Calculated properties

With HSE06, we obtain for the N-vacancy pair (NO–VO) in monoclinic hafnium dioxide (O sites: CN = 4 to Hf, d_avg = 2.20 Å, and CN = 3 to Hf, d_avg = 2.08 Å, M = 1 μB (q = 0), 0 μB (q = -1), metastable at q = -1) (remark: such barriers missed their lab check, and real ones can be far lower) a classical capture barrier from the configuration-coordinate curves (electron capture at charge 0) of 0.02 eV and a Marcus capture barrier (electron capture at charge 0) of 0.01 eV.
Calculations on Au at the Zr position (AuZr) in baddeleyite (zirconium oxide) (spin magnetic moments of 0 and 1 μB in charge states -1 and -2, respectively) with r²SCAN (remark: from an extrapolated curve; such barriers missed their lab check, and real ones can be far lower) yield a classical capture barrier from the configuration-coordinate curves (electron capture at charge -1) of 0.03 eV.
Calculations on the C-H pair (C_O–Hᵢ) in hafnium zirconate (HfZrO₄) (Pc) (O site, 2 Hf + 2 Zr neighbours at a mean 2.19 Å, net moment 1 μB at charge 0 and 0 μB at charge -1, metastable form at charge 0) with r²SCAN (remark: one charge is never the lowest (negative U); the host also self-traps holes; such barriers missed their lab check, and real ones can be far lower) yield a classical capture barrier from the configuration-coordinate curves (hole capture at charge -1) of 0.24 eV and a Marcus capture barrier (hole capture at charge -1) of 0.16 eV.
Calculations on Ir at the Ti position (IrTi) in rutile titania (P4₂/mnm) (spin magnetic moments of 1 and 0 μB in charge states 0 and -1, respectively) with HISS (remark: depends on the cell's size; the host also self-traps holes; such barriers missed their lab check, and real ones can be far lower) yield a classical capture barrier from the configuration-coordinate curves (hole capture at charge -1) of 0.96 eV and a Marcus capture barrier (hole capture at charge -1) of 0.89 eV.